Computed values

hafnium titanium nickel silicide (Hf2TiNi4Si4) (Immm), Co(Ni), 1 out of 12 | PBEsol | energy of substitution 0.1 eV
Y6GaSn2 (P-62m) | PBEsol | single-crystal elastic constant C33 77.56 GPa | single-crystal elastic constant C44 36.29 GPa | isotropic Poisson ratio (VRH) 0.286 | speed of sound (longitudinal, polycrystalline) 4.223 km/s | transverse sound velocity vt of the polycrystalline aggregate 2.312 km/s | Debye temperature ΘD from the average sound velocity 255.3 K
yttrium molybdenum oxide (Y3MoO6) (R-3), W(Mo) (site 2 of 2), 1 out of 4 | r²SCAN+D3(BJ)-ATM (remark: doubtful: the cells may be in different spin or electronic states, so their differences needn't come from the stated change) | total magnetization of the cell 6 μB
platinum pernitride (Pa-3) | LC-ωPBE | calculated max. energy gap near EF 7.224 eV | calculated E_LUMO − E_HOMO 7.224 eV
Al1 As1 C2 Nb4 (P-6m2) | r²SCAN+D3(BJ) | formation energy -0.7 eV atom⁻¹
barium gold vanadium selenide (BaAu2VSe4) (I222) | r2SCAN | N(E) within ~0.2 eV of EF 0.140 states/eV per atom | spin polarization near EF 87.49 % | largest atomic spin magnetic moment 1.190 μB
Gd1 O4 Sb1 (P2/c) | PBEsol | mean nearest-neighbour (NN) distance of gadolinium for a coordination number of 6 2.317 Å
wolframite-type magnesium molybdate, Ca(Mg), 1 out of 4 | PBEsol | energy of substitution -0.7 eV
yttrium hafnium phosphide (Y2HfP3) (I4/mmm), neutral v(Y), 30-atom supercell, referenced to the pure elements | PBEsol | defect formation energy 5.1 eV
Ti3Mo2Pt (P4/mmm), (110) surface, 8.9 Å film | r²SCAN+SOC | N(E) within ~0.2 eV of EF 1.029 states/eV per atom
two-layer pseudowollastonite (CaSiO3) (C2/c), Nb substituting for Si (site 1 of 2), 1 in 6 | r2SCAN (remark: doubtful: two programs disagree under PBEsol) | energy of substitution 3.1 eV
cesium auride oxide (P63/mmc) | PBEsol | formation energy -0.7 eV atom⁻¹
lanthanum zinc silicide (LaZnSi) (I-4m2) | PBEsol | formation energy -0.6 eV atom⁻¹
wurtzite zinc(II) sulfide, neutral Zn(i), 36-atom supercell, S-rich conditions | PET-OMat-S+D3(BJ) (machine-learned potential) | defect formation energy 4.8 eV
Mg-Rh-Cu compound Mg5Rh6Cu (Immm), (001)-oriented surface, film thickness 19.4 Å | HSE06 | calculated band-gap energy 0.0 eV
tin bismuth selenide (Sn5BiSe6) (C2/m), (010)-oriented surface, film thickness 18.6 Å | r2SCAN | N(E) within ~0.2 eV of EF 0.277 states/eV per atom
Ca2TaIr4Si3 (P-4m2), neutral Si-on-Ir antisite (site 1 of 3), 30-atom cell | r2SCAN | average outward displacement of the defect's nearest neighbors 0.049 Å | maximum host-atom displacement 0.068 Å
tantalum manganese silicide (Ta2Mn3Si) (P63/mmc), (10-10)-oriented surface, film thickness 8.3 Å | HISS (remark: doubtful: the cells may be in different spin or electronic states, so their differences needn't come from the stated change) | spin polarization near EF -20.70 %
2H-YCuO2 (P63/mmc), Mn substituting for Cu, 1 in 8 | r2SCAN | energy of substitution -0.4 eV
beryllium mercury zinc telluride (BeHgZn2Te4) (I-4), Cd(Zn) (site 2 of 2), 1 out of 10 | HSE06 | energy of substitution 0.0 eV
YbCdSn (P-62m), (10-10) surface, 12.9 Å film | PBEsol | vacuum work function 3.4 eV
La-Pd-Al compound La2Pd6Al (R-3m) | PBEsol | formation energy -0.8 eV atom⁻¹
barium cobalt gold phosphide (BaCoAuP) (P4/nmm), (100)-oriented surface, film thickness 3.8 Å | BEEF-vdW | calculated band-gap energy 0.0 eV
Pt-Pd compound Pt4Pd3 (Immm), (100)-oriented surface, film thickness 5.5 Å | HSE06 (remark: doubtful: it includes the strain energy of another functional's geometry) | surface formation energy 1.9 J m-2